elementary step SiClN(CH$_3$)$_2$* → N(CH$_3$)$_2$* + SiCl* on the Ru/Si-terminated (110) surface of RuSi in the CsCl structure type | harmonic transition-state theory on RPBE//rev-vdW-DF2 | log10 of the forward rate constant in s⁻¹ (200 °C): 2.8 | log10 of the forward rate constant in s⁻¹ (300 °C): 4.7 | log10 of the forward rate constant in s⁻¹ (400 °C): 6.0 | log10 of the backward rate constant in s⁻¹ (300 °C, per site at unit coverages): 11.9
fluorine transfer from adsorbed SiF$_2$N(CH$_3$)$_2$ to the Si-terminated (10$\bar{1}$1) surface of hexagonal MoSi$_2$ to form adsorbed SiFN(CH$_3$)$_2$ | harmonic transition-state theory on RPBE//rev-vdW-DF2 (remark: the surface itself rearranges; the barrier may be too low, as DFT didn't follow the whole path) | log10 of the forward rate constant in s⁻¹ (200 °C): 3.8 | log10 of the forward rate constant in s⁻¹ (300 °C): 5.4 | log10 of the forward rate constant in s⁻¹ (400 °C): 6.5 | log10 of the backward rate constant in s⁻¹ (300 °C, per site at unit coverages): 6.0
the reaction NH3* + Br* → NH2* + HBr* on Al/Sc-terminated Al3Sc(111) | harmonic transition-state theory on r2SCAN+rVV10//rev-vdW-DF2 (remark: the same calculation in rev-vdW-DF2 missed its lab check on barriers) | log10 of the forward rate constant in s⁻¹ (200 °C, per site at unit coverages): -4.4 | log10 of the forward rate constant in s⁻¹ (300 °C, per site at unit coverages): -1.6 | log10 of the forward rate constant in s⁻¹ (400 °C, per site at unit coverages): 0.3 | log10 of the backward rate constant in s⁻¹ (300 °C, per site at unit coverages): 10.8
scission of chemisorbed Mo(PF$_3$) into adsorbed Mo and adsorbed PF$_3$ on Si-terminated Mo$_3$Si(110) | harmonic transition-state theory on optB88-vdW//rev-vdW-DF2 (remark: the same calculation in rev-vdW-DF2 missed its lab check on barriers; no saddle was found on the path) | log10 of the forward rate constant in s⁻¹ (200 °C): 2.8 | log10 of the forward rate constant in s⁻¹ (300 °C): 5.0 | log10 of the forward rate constant in s⁻¹ (400 °C): 6.5 | log10 of the backward rate constant in s⁻¹ (300 °C, per site at unit coverages): 5.0
the reaction Rh(CH2CHCHCH2)(Cp)* + O* → Rh(Cp)* + CH2CHCHCH2O* on Rh(211) | harmonic transition-state theory on r2SCAN+rVV10//rev-vdW-DF2 (remark: the same calculation in rev-vdW-DF2 missed its lab check on barriers; the path may rise further; a much lower path may exist; only an estimate, as no saddle converged; the slab's lower magnetic state isn't used) | log10 of the forward rate constant in s⁻¹ (200 °C, per site at unit coverages): -8.2 | log10 of the forward rate constant in s⁻¹ (300 °C, per site at unit coverages): -4.5 | log10 of the forward rate constant in s⁻¹ (400 °C, per site at unit coverages): -2.0 | log10 of the backward rate constant in s⁻¹ (300 °C, per site at unit coverages): -8.8
reaction step from MoBr$_4$* and AlH$_2$* to AlH$_2$Br* and MoBr$_3$* on the Mo(110) facet | harmonic transition-state theory on r2SCAN+rVV10//rev-vdW-DF2 (remark: the same calculation in rev-vdW-DF2 missed its lab check on barriers; the barrier may be far too high, as the path may not begin at the reactant's lowest pose; only an estimate, as no saddle converged; a reactant or product has no intact minimum) | log10 of the forward rate constant in s⁻¹ (200 °C, per site at unit coverages): 8.3 | log10 of the forward rate constant in s⁻¹ (300 °C, per site at unit coverages): 9.0 | log10 of the forward rate constant in s⁻¹ (400 °C, per site at unit coverages): 9.5
SiClI* dissociation to SiI* + Cl* on Ni-terminated δ-Ni$_2$Si(100) (cell axes ordered b < a < c) | harmonic transition-state theory on rev-vdW-DF2 (remark: this method missed its lab check on barriers; an adsorbate has partly split) | log10 of the forward rate constant in s⁻¹ (200 °C): 4.8 | log10 of the forward rate constant in s⁻¹ (300 °C): 6.1 | log10 of the forward rate constant in s⁻¹ (400 °C): 7.0
the reaction HCN* → CN* + H* on Mo/N-terminated β-Mo2N(001) | harmonic transition-state theory on rev-vdW-DF2 (remark: this method missed its lab check on barriers) | log10 of the forward rate constant in s⁻¹ (200 °C): 11.0 | log10 of the forward rate constant in s⁻¹ (300 °C): 11.3 | log10 of the forward rate constant in s⁻¹ (400 °C): 11.6 | log10 of the backward rate constant in s⁻¹ (300 °C, per site at unit coverages): 8.1 | log10 of the reaction probability per collision from the gas (300 °C): 0.0
reaction Me-amd* + O* → CH3NC(CH3)NCH2* + OH* on Ru(0001), Me-amd: N,N'-dimethylacetamidinate | harmonic transition-state theory on r2SCAN+rVV10//rev-vdW-DF2 (remark: the same calculation in rev-vdW-DF2 missed its lab check on barriers) | log10 of the forward rate constant in s⁻¹ (200 °C, per site at unit coverages): -0.6 | log10 of the forward rate constant in s⁻¹ (300 °C, per site at unit coverages): 1.8 | log10 of the forward rate constant in s⁻¹ (400 °C, per site at unit coverages): 3.5 | log10 of the backward rate constant in s⁻¹ (300 °C, per site at unit coverages): 4.4
CHCCHCO(ads) → CCCHCO(ads) + H(ads) on Si-terminated CoSi$_2$(111) | harmonic transition-state theory on optB88-vdW//rev-vdW-DF2 (remark: the same calculation in rev-vdW-DF2 missed its lab check on barriers) | log10 of the forward rate constant in s⁻¹ (200 °C): -0.6 | log10 of the forward rate constant in s⁻¹ (300 °C): 1.9 | log10 of the forward rate constant in s⁻¹ (400 °C): 3.7 | log10 of the backward rate constant in s⁻¹ (300 °C, per site at unit coverages): 7.0 | log10 of the reaction probability per collision from the gas (300 °C): 0.0
CH$_3$CH(CH$_3$)O loss from AlH(CH$_3$CH(CH$_3$)O)* to give AlH* + CH$_3$CH(CH$_3$)O* on Al$_3$Ti(110) (Al-terminated) | harmonic transition-state theory on r2SCAN+rVV10//rev-vdW-DF2 (remark: the same calculation in rev-vdW-DF2 missed its lab check on barriers; the saddle has no imaginary mode on a rigid slab) | log10 of the forward rate constant in s⁻¹ (200 °C): 6.4 | log10 of the forward rate constant in s⁻¹ (300 °C): 7.5 | log10 of the forward rate constant in s⁻¹ (400 °C): 8.2 | log10 of the backward rate constant in s⁻¹ (300 °C, per site at unit coverages): 10.8
formation of 2 OH* from H$_2$O* and O* on the Al/Co-terminated (110) facet of CoAl | harmonic transition-state theory on RPBE//rev-vdW-DF2 (remark: a lower minimum lies just before the saddle) | log10 of the forward rate constant in s⁻¹ (200 °C, per site at unit coverages): 12.3 | log10 of the forward rate constant in s⁻¹ (300 °C, per site at unit coverages): 12.2 | log10 of the forward rate constant in s⁻¹ (400 °C, per site at unit coverages): 12.1
the reaction SiHF* → SiF* + H* on Co/Si-terminated CoSi(100) | harmonic transition-state theory on rev-vdW-DF2 (remark: this method missed its lab check on barriers) | log10 of the forward rate constant in s⁻¹ (200 °C): 11.3 | log10 of the forward rate constant in s⁻¹ (300 °C): 11.7 | log10 of the forward rate constant in s⁻¹ (400 °C): 11.9 | log10 of the backward rate constant in s⁻¹ (300 °C, per site at unit coverages): 12.9
reaction cyclo[CH(SiH)CHCHCHCH]* → cyclo[CH(Si)CHCHCHCH]* + H* on Si-terminated NbSi$_2$(10$\bar{1}$2) | harmonic transition-state theory on optB88-vdW//rev-vdW-DF2 (remark: the same calculation in rev-vdW-DF2 missed its lab check on barriers) | log10 of the forward rate constant in s⁻¹ (200 °C): 13.0 | log10 of the forward rate constant in s⁻¹ (300 °C): 13.0 | log10 of the forward rate constant in s⁻¹ (400 °C): 13.0 | log10 of the backward rate constant in s⁻¹ (300 °C, per site at unit coverages): 9.7
conversion of adsorbed Ti(NH$_2$)Br$_2$ and adsorbed hydrogen into adsorbed Ti(NH$_2$)Br and adsorbed HBr on N/Ti-terminated TiN(100) | harmonic transition-state theory on r2SCAN+rVV10//rev-vdW-DF2 (remark: the same calculation in rev-vdW-DF2 missed its lab check on barriers; the saddle is only one stage's, and another may be higher; freeing the products takes more than this barrier; DFT didn't follow the whole path; a reactant or product has no intact minimum) | log10 of the forward rate constant in s⁻¹ (200 °C, per site at unit coverages): -11.0 | log10 of the forward rate constant in s⁻¹ (300 °C, per site at unit coverages): -6.8 | log10 of the forward rate constant in s⁻¹ (400 °C, per site at unit coverages): -3.9
conversion of *cyclo[C(CH$_2$CH$_3$)(O)CHCHCHCH] to *EtCp and *O on the (211) facet of Ir | harmonic transition-state theory on rev-vdW-DF2 (remark: this method missed its lab check on barriers) | log10 of the forward rate constant in s⁻¹ (200 °C): 1.7 | log10 of the forward rate constant in s⁻¹ (300 °C): 3.7 | log10 of the forward rate constant in s⁻¹ (400 °C): 5.0 | log10 of the backward rate constant in s⁻¹ (300 °C, per site at unit coverages): -5.5
the reaction Pt(CH3)2* + H* → Pt(CH3)* + CH4* on Pt(111) | harmonic transition-state theory on r2SCAN+rVV10//rev-vdW-DF2 (remark: the same calculation in rev-vdW-DF2 missed its lab check on barriers) | log10 of the forward rate constant in s⁻¹ (200 °C, per site at unit coverages): 2.7 | log10 of the forward rate constant in s⁻¹ (300 °C, per site at unit coverages): 4.5 | log10 of the forward rate constant in s⁻¹ (400 °C, per site at unit coverages): 5.7 | log10 of the backward rate constant in s⁻¹ (300 °C, per site at unit coverages): 4.8
C$_2$H$_2$_ads → 2 CH_ads on IrSi(011) (Si-term., b < a < c) | harmonic transition-state theory on r2SCAN+rVV10//rev-vdW-DF2 (remark: the same calculation in rev-vdW-DF2 missed its lab check on barriers; a much lower path may exist) | log10 of the forward rate constant in s⁻¹ (200 °C): -11.4 | log10 of the forward rate constant in s⁻¹ (300 °C): -7.0 | log10 of the forward rate constant in s⁻¹ (400 °C): -4.0 | log10 of the backward rate constant in s⁻¹ (300 °C, per site at unit coverages): 5.7 | log10 of the reaction probability per collision from the gas (300 °C): -2.3
decomposition of adsorbed cyclo[C(CH$_3$)CH$_2$CH$_2$CH$_2$CH] into the adsorbates cyclo[C(CH$_3$)CH$_2$CH$_2$CHCH] and H on ScSi(010) terminated by Sc and Si (unit cell with c < a < b) | harmonic transition-state theory on RPBE//rev-vdW-DF2 (remark: the program warned about an electronic state; the reactant is unbound in this method, so this means little) | log10 of the forward rate constant in s⁻¹ (200 °C): 4.6 | log10 of the forward rate constant in s⁻¹ (300 °C): 5.9 | log10 of the forward rate constant in s⁻¹ (400 °C): 6.9
CH$_3$CH$_2$CH$_3$* → CH$_3$CH$_2$CH$_2$* + H* on Ni(111) | harmonic transition-state theory on rev-vdW-DF2 (remark: this method missed its lab check on barriers) | log10 of the forward rate constant in s⁻¹ (200 °C): 5.4 | log10 of the forward rate constant in s⁻¹ (300 °C): 6.6 | log10 of the forward rate constant in s⁻¹ (400 °C): 7.4 | log10 of the backward rate constant in s⁻¹ (300 °C, per site at unit coverages): 7.5 | log10 of the reaction probability per collision from the gas (300 °C): -5.6
reaction Ti(N(CH3)2)2* + H* → Ti(N(CH3)2)* + HN(CH3)2* on Si-terminated C54-TiSi2(111) | harmonic transition-state theory on r2SCAN+rVV10//rev-vdW-DF2 (remark: the same calculation in rev-vdW-DF2 missed its lab check on barriers; the saddle is only one stage's, and another may be higher; DFT didn't follow the whole path) | log10 of the forward rate constant in s⁻¹ (200 °C, per site at unit coverages): 3.0 | log10 of the forward rate constant in s⁻¹ (300 °C, per site at unit coverages): 4.9 | log10 of the forward rate constant in s⁻¹ (400 °C, per site at unit coverages): 6.3 | log10 of the backward rate constant in s⁻¹ (300 °C, per site at unit coverages): 5.4
decomposition of adsorbed CCC to adsorbed C2 and adsorbed atomic carbon on Al/Ni-terminated NiAl(110) | harmonic transition-state theory on rev-vdW-DF2 (remark: this method missed its lab check on barriers) | log10 of the forward rate constant in s⁻¹ (200 °C): 0.9 | log10 of the forward rate constant in s⁻¹ (300 °C): 3.0 | log10 of the forward rate constant in s⁻¹ (400 °C): 4.5 | log10 of the backward rate constant in s⁻¹ (300 °C, per site at unit coverages): -0.5
the reaction SiI3CH2CHCH2* → CH2CHCH2* + SiI3* on Si-terminated NiSi2(111) | harmonic transition-state theory on rev-vdW-DF2 (remark: this method missed its lab check on barriers; only an estimate, as no saddle converged) | log10 of the forward rate constant in s⁻¹ (200 °C): 3.0 | log10 of the forward rate constant in s⁻¹ (300 °C): 5.0 | log10 of the forward rate constant in s⁻¹ (400 °C): 6.5 | log10 of the backward rate constant in s⁻¹ (300 °C, per site at unit coverages): -1.1 | log10 of the reaction probability per collision from the gas (300 °C): -3.9
reaction W((CH3)3CN)(N(CH3)2)2* → W((CH3)3CN)(N(CH3)2)* + N(CH3)2* on W(110) | harmonic transition-state theory on RPBE//rev-vdW-DF2 | log10 of the forward rate constant in s⁻¹ (200 °C): 2.9 | log10 of the forward rate constant in s⁻¹ (300 °C): 4.8 | log10 of the forward rate constant in s⁻¹ (400 °C): 6.1 | log10 of the backward rate constant in s⁻¹ (300 °C, per site at unit coverages): -1.5